DFT results

Calculations on Cm B4C(010) with a Fm-3m Ag(111) overlayer with r²SCAN+rVV10 yield a shortest film–substrate distance of 2.18 Å and an interface dipole barrier of -0.121 eV.